First-principles data

| Crystal | Case | Method | Remark | Result |
|---|---|---|---|---|
| reaction of SiF3(OP(O)(OH)2) with H2O in water to yield H3PO4 and SiF3(OH) | pure water as a continuum only, non-dissociated solutes at 1 mol/L | LC-ωPBE-D3(BJ)/SMD//B3LYP-D4 | checked against only a few measurements | G(products) − G(reactants) at 25 °C -23.0 kJ mol⁻¹ |
| formation of CH4 and SiF(OH)(CH3)2 from Si(OH)(CH3)3 and HF in aqueous solution | pure water as a continuum only, non-dissociated solutes at 1 mol/L | DLPNO-CCSD(T)/CBS//B3LYP-D4 plus ωB97M-V/SMD solvation | checked against only a few measurements; the continuum hydrates HF too weakly | G(products) − G(reactants) at 25 °C -147.3 kJ mol⁻¹ |
| reaction of Ge(OH)3(OGeF(OH)2) with HCl in water to yield GeFCl(OH)2 and Ge(OH)4 | pure water as a continuum only, non-dissociated solutes at 1 mol/L | DLPNO-CCSD(T)/CBS//B3LYP-D4 plus ωB97M-V/SMD solvation | checked against only a few measurements | G(products) − G(reactants) at 25 °C -26.7 kJ mol⁻¹ |
| formation of CH3COOH and GeH(SiH3)2(OSiH3) from CH3C(O)OOH and GeH(SiH3)3 in aqueous solution | pure water as a continuum only, non-dissociated solutes at 1 mol/L | PBE0-D3(BJ)/SMD//B3LYP-D4 | checked against only a few measurements | G(products) − G(reactants) at 25 °C -390.5 kJ mol⁻¹ |
| aqueous reaction H2O + Si(OH)3(OSiF(OSi(OH)3)2) → Si(OH)4 + Si(OH)3(OSiF(OH)(OSi(OH)3)) | pure water as a continuum only, non-dissociated solutes at 1 mol/L | DLPNO-CCSD(T)/CBS//B3LYP-D4 plus ωB97M-V/SMD solvation | checked against only a few measurements | G(products) − G(reactants) at 25 °C 10.1 kJ mol⁻¹ |
| formation of GeF(OH)3 and SnH4 from HF and Ge(OH)3(SnH3) in aqueous solution | pure water as a continuum only, non-dissociated solutes at 1 mol/L | ωB97M-V/SMD//B3LYP-D4 | checked against only a few measurements; the continuum hydrates HF too weakly | G(products) − G(reactants) at 25 °C -19.3 kJ mol⁻¹; electronic energy of reaction -8.1 kJ mol⁻¹ |
| formation of CH3OH and SiF(OH)3 from HF and Si(OH)3(CH2OH) in aqueous solution | pure water as a continuum only, non-dissociated solutes at 1 mol/L | PBE0-D3(BJ)/SMD//B3LYP-D4 | checked against only a few measurements; the continuum hydrates HF too weakly | G(products) − G(reactants) at 25 °C -146.9 kJ mol⁻¹ |
| aqueous reaction HF + H4O4Si2 (SMILES O[Si]1(O)O[SiH2]O1) → SiF(OH)2(OSiH2OH) | pure water as a continuum only, non-dissociated solutes at 1 mol/L | ωB97M-V/SMD//B3LYP-D4 | checked against only a few measurements; the continuum hydrates HF too weakly | G(products) − G(reactants) at 25 °C -117.2 kJ mol⁻¹; electronic energy of reaction -151.2 kJ mol⁻¹ |
| formation of SiHF2(OGeH3) and H2O from SiHF2(GeH3) and H2O2 in aqueous solution | pure water as a continuum only, non-dissociated solutes at 1 mol/L | ωB97M-V/C-PCM//B3LYP-D4 | checked against only a few measurements | G(products) − G(reactants) at 25 °C -478.1 kJ mol⁻¹ |
| formation of SiH3(OH) and GeH4 from H2O and SiH3(GeH3) in aqueous solution | pure water as a continuum only, non-dissociated solutes at 1 mol/L | PBE0-D3(BJ)/SMD//B3LYP-D4 | checked against only a few measurements | G(products) − G(reactants) at 25 °C -51.5 kJ mol⁻¹ |
| the aqueous reaction H2O2 + SiH(OSiH3)3 → Si(OOH)(OSiH3)3 + H2 | undissociated molecules at 1 mol/L in pure water, no explicit solvent | ωB97M-V/C-PCM//B3LYP-D4 | checked against only a few measurements | G(products) − G(reactants) at 25 °C -69.6 kJ mol⁻¹ |
| formation of SiH3(NH2) and Si(OH)(NH2)(OSiH3)2 from Si(NH2)(OSiH3)2(NHSiH3) and H2O in aqueous solution | pure water as a continuum only, non-dissociated solutes at 1 mol/L | r²SCAN-D4/SMD//B3LYP-D4 | checked against only a few measurements | G(products) − G(reactants) at 25 °C -36.4 kJ mol⁻¹ |
| aqueous reaction H13FSi9 (SMILES F[Si]12[SiH2][SiH]3[SiH2][SiH]([SiH2][SiH]1[SiH2]3)[SiH2]2) + H2O2 → H13FOSi9 (SMILES F[Si]12O[SiH]3[SiH2][SiH]([SiH2][SiH]([SiH2]3)[SiH2]1)[SiH2]2) + H2O | pure water as a continuum only, non-dissociated solutes at 1 mol/L | PBE0-D3(BJ)/SMD//B3LYP-D4 | checked against only a few measurements | G(products) − G(reactants) at 25 °C -481.2 kJ mol⁻¹ |
| the aqueous reaction H2O + SiH(GeH3)(SiH3)2 → SiH(OH)(SiH3)2 + GeH4 | undissociated molecules at 1 mol/L in pure water, no explicit solvent | r²SCAN-D4/SMD//B3LYP-D4 | checked against only a few measurements | G(products) − G(reactants) at 25 °C -41.1 kJ mol⁻¹ |
| aqueous reaction H4O6Si4 (SMILES O1[SiH]2O[SiH]3O[SiH]1O[SiH](O2)O3) + H3PO4 → H7O10PSi4 (SMILES O=P(O)(O)O[SiH]1O[SiH]2O[SiH](O)O[SiH](O2)O1) | pure water as a continuum only, non-dissociated solutes at 1 mol/L | ωB97M-V/SMD//B3LYP-D4 | checked against only a few measurements | G(products) − G(reactants) at 25 °C -50.8 kJ mol⁻¹; electronic energy of reaction -100.1 kJ mol⁻¹ |
| formation of Si(OH)2(OOH)(SiH3) and SiH4 from H2O2 and Si(OH)2(SiH3)2 in aqueous solution | pure water as a continuum only, non-dissociated solutes at 1 mol/L | LC-ωPBE-D3(BJ)/SMD//B3LYP-D4 | checked against only a few measurements | G(products) − G(reactants) at 25 °C -87.5 kJ mol⁻¹ |